Simulation summary

polar orthorhombic (Pca21) HfO2 with Gd on 3.12% of the cation sites and Nb on 3.12% of the cation sites, stress-free, one quasi-random Hf30GdNbO64 cell, uniform polarization reversal with oxygen crossing the cation planes, through Pbcm; LDA (remark: the same calculation in r2SCAN+rVV10 missed its lab check; real films switch at far lower fields); intrinsic coercive field from the path's steepest slope (forward): 19.7 MV/cm; intrinsic coercive field from the path's steepest slope (backward): 19.9 MV/cm
SiH3SiH2* → SiH3* + SiH2* on the Sc/Si-terminated ScSi(010) surface (lattice parameters c < a < b); harmonic transition-state theory on RPBE//rev-vdW-DF2; log10 of the forward rate constant in s⁻¹ (200 °C): 4.2; log10 of the forward rate constant in s⁻¹ (300 °C): 5.6; log10 of the forward rate constant in s⁻¹ (400 °C): 6.6
gas-phase oxidative addition IrCp(CO) + H2 → IrH2Cp(CO); ωB97X-D3(BJ); Hirshfeld charge on the Ir in the first reactant: 0.03 e; H-H distance (reacting bond in the second reactant): 0.76 Å; H-H Mayer bond order (reacting bond in the second reactant): 1.00
HfO2(-111) (monoclinic, hydroxylated, 2.3 terminal OH nm⁻² + 2.3 bridging OH nm⁻²), Hf atom (bonded to 3 N and 5 C) of intact adsorbed HfCp(NMe2)3, adsorption density 0.76 nm⁻²; PBEsol ΔSCF on r2SCAN+rVV10 geometries (remark: its lab check passed, but had no case like this; less sure for a transition metal in a compound); core-level Hf 4f7/2 binding-energy shift (relative to the substrate's own line): -0.07 eV
sulfur–tin neutral-atom pair in isolation, lowest-energy spin-unrestricted solution found; scalar-relativistic r2SCAN; net number of unpaired spins (0.6 Å apart): 0.00; net number of unpaired spins (0.7 Å apart): 0.00; net number of unpaired spins (0.8 Å apart): 0.00; net number of unpaired spins (0.9 Å apart): 0.00; net number of unpaired spins (1 Å apart): 0.00; net number of unpaired spins (1.1 Å apart): 0.00
amorphous Ta45Si30N25, melt-quenched, atoms at rest; PBEsol + Kubo-Greenwood (remark: the same calculation in r2SCAN missed its lab check on glasses; a learned potential made the glass); residual resistivity: 216 μΩ cm
RhAl(110) slab with one Zn atom substituted at the Rh site 0.2 Å below its Al/Rh-terminated surface; RPBE on rescaled rev-vdW-DF2 geometries (remark: the same calculation in rev-vdW-DF2 missed its lab check on pure metals); substitution energy (Zn taken from solid Zn, Rh returned to solid Rh): 1.09 eV; segregation energy (from the like site 4.3 Å deep, negative if this site is favored): -1.46 eV
an isolated pair of neutral Ca and Rb atoms, lowest electronic state found, relative to the separate atoms; scalar-relativistic Hartree-Fock (remark: not checked against measurements); interaction energy (0.6 Å apart): 779.0 eV; interaction energy (0.7 Å apart): 493.9 eV; interaction energy (0.8 Å apart): 327.4 eV; interaction energy (0.9 Å apart): 218.9 eV; interaction energy (1 Å apart): 147.6 eV; interaction energy (1.1 Å apart): 104.1 eV
densified glassy SiO2, reaction Si-O + HF → Si-F + H-O of one molecule with one Si-O bond, a single 1.64 Å bond, picked for its low product energy, between the attacked Si (bound to 4 O) and the leaving O (bound to 2 Si, bond angle 123°); PBE0-D3(BJ) on r2SCAN+rVV10 geometries (remark: the same calculation in r2SCAN+rVV10 missed its lab check on reaction energies; the glass is a bond-switching model); reaction energy (from the free gas and the empty glass, negative if favourable): -1.13 eV
NiSi [Pnma, #62], Zr substitutional on Ni (Zr_Ni); PBEsol (remark: not checked against measurements); formation energy relative to that of Zr's most stable site (extreme Ni-rich limit, where a native defect costs no energy): 2.71 eV; formation energy relative to that of Zr's most stable site (extreme Si-rich limit, where a native defect costs no energy): 0.00 eV; formation energy relative to that of Zr's most stable site (chemical potentials midway between their two extremes): 0.65 eV
R-type MoSe2 homobilayer switching from AbA BcB to AbA CaC stacking by interlayer sliding, 2 GPa pressure applied perpendicular to the layers, first letter is the lowest site, anion sites in capitals; rev-vdW-DF2 (remark: not checked against measurements); lattice constant (fixed at the lone layer's): 3.294 Å; change in the electrostatic potential step (vacuum above minus below): 158.9 mV; switchable 2D polarization (half the magnitude of the change in the vertical dipole per area): 0.704 pC/m; 2D elastic constant C11 of one layer: 115.6 N/m; 2D elastic constant C12 of one layer: 25.0 N/m
amorphous InGaZnO4 of low density (4.75 g/cm³), O atom (bonded to 1 In and 3 Zn; 3.56 Å from the defect) at an O vacancy (charge +2; the missing O was bonded to 1 In, 1 Ga and 1 Zn; nearest metals Zn at 2.3 Å, In at 3.3 Å, Ga at 3.3 Å and In at 3.6 Å); LAK on r2SCAN geometries (remark: such values missed their lab check; a learned potential made the glass); quadrupole coupling C_Q of ¹⁷O: -3.57 MHz
gaseous SiEtCl, name: chloro(ethyl)silicon; PBE0-D3(BJ)//ωB97X-D3(BJ) (remark: this method's mean absolute error is over its lab check's limit); adiabatic electron affinity: 1.00 eV
TiI4 adsorbed on bare Mo(110), coverage 0.89 per nm², intact; r2SCAN+rVV10 (remark: partly dissociated, with a bond stretched by over 18%; at best metastable, as a reacted form is lower in r2SCAN+rVV10); shortest bond from adsorbate Ti to surface Mo: 2.52 Å; shortest bond from adsorbate I to surface Mo: 2.84 Å; largest change in I-Ti bond length on adsorption: 0.469 Å
gas-phase ion-pair formation e⁻ + ZrMe3 → ZrMe2⁺ + CH3⁻ + e⁻; CCSD(T)//ωB97X-D3(BJ) (remark: not checked against measurements); thermochemical threshold energy at 0 K: 9.34 eV
gas-phase reaction e + NbO(OH) → Nb(OH) + O⁺ + 2e; ωB97M-V//ωB97X-D3(BJ) (remark: not checked against measurements); thermochemical threshold energy at 0 K: 21.16 eV
wz-AlN:Mg,Sn with 25% Mg and 25% Sn as percentages of all cation sites, zero pressure, one Al24Mg12Sn12N48 SQS; r2SCAN+rVV10; mean Bader charge of Al: 2.49 e; mean Bader charge of Mg: 1.70 e; mean Bader charge of Sn: 2.00 e; mean Bader charge of N: -2.17 e
gas-phase reaction Hf(CH3O)(MeCp)2(CH3) + Si(NH2)4 → Hf(NHSi(NH2)3)(CH3O)(MeCp)2 + CH4, second reactant: a molecular model of an amino group; surface modeled: silicon nitride; ωB97X-D3(BJ); activation entropy at 298 K and 1 bar (from separated reactants, singlet path): -200.6 J/(mol K); zero-point contribution to the activation enthalpy (from separated reactants, singlet path): -4.1 kJ/mol
the gas-phase reaction BBr3(NCMe) → BBr3 + MeCN, NCMe: acetonitrile; a collision-limit estimate on r2SCAN-D4//PBE0-D3(BJ) (remark: not checked against measurements); log10 of an upper bound on the high-pressure rate constant in s⁻¹ (200 °C): 12.6
parallel-stacked bilayer MoS2 in AbA BcB registry, stacking read from the bottom up, capitals denote anions, electrostatically doped in a symmetric double-gate geometry, carrier temperature 300 K, ions clamped; rev-vdW-DF2 with spin-orbit coupling (remark: not checked against measurements; rough if the carriers fill a light pocket); Fermi level minus the valence band maximum with 3×10¹³ holes per cm²: -65 meV; Fermi level minus the valence band maximum with 1×10¹³ holes per cm²: -7 meV; Fermi level minus the valence band maximum with 0.3×10¹³ holes per cm²: 33 meV; Fermi level minus the conduction band minimum with 0.3×10¹³ electrons per cm²: -65 meV; Fermi level minus the conduction band minimum with 1×10¹³ electrons per cm²: -31 meV; Fermi level minus the conduction band minimum with 3×10¹³ electrons per cm²: 4 meV
the gas-phase reaction InMe2(nBu) → InHMe2 + C4H8, C4H8: 1-butene; transition-state theory on ωB97M(2)//PBE0-D3(BJ) (remark: not checked against measurements); log10 of the high-pressure rate constant in s⁻¹ (200 °C): -3.7; log10 of the high-pressure rate constant in s⁻¹ (300 °C): -0.8; log10 of the high-pressure rate constant in s⁻¹ (400 °C): 1.2
hydroxylated α-Al2O3(0001), with 15.3 bridging OH per nm², band of the antisymmetric C-H stretch of CH3 bonded to Si (6 modes per cell) at the reacting site after the step O-H* + SiMe3Cl → O-SiMe3* + HCl, 1.4 nm² cell; PBEsol (remark: such values missed their lab check in r2SCAN+rVV10; the product may have lower forms); harmonic wavenumber (intensity-weighted mean): 3026 cm-1
reaction Rh(cod)Cp(g) + 26 H2O(g) → Rh(s) + 13 CO2(g) + 69/2 H2(g), cod: 1,5-cyclooctadiene; rev-vdW-DF2 (remark: this method missed its lab check, putting depositions too far uphill); electronic reaction energy: 11.85 eV; reaction free energy with each gas at 1 bar (200 °C): -4.87 eV; reaction free energy with each gas at 1 bar (300 °C): -7.08 eV; reaction free energy with each gas at 1 bar (400 °C): -9.39 eV
hydroxylated m-ZrO2(001), OH_br density = 7.5 nm⁻² (br = bridging), reaction O-H* + Ti(OiPr)4 → O-Ti(OiPr)3* + iPrOH (first ligand exchange), periodic surface cell, 1.07 nm²; RPBE//r2SCAN+rVV10 (remark: r2SCAN+rVV10 missed its lab check on barriers; crowded by its periodic images); activation barrier (from the adsorbed state): 0.20 eV; transition-state energy (relative to the separated reactants): 1.30 eV; reverse barrier (from the adsorbed products): 0.04 eV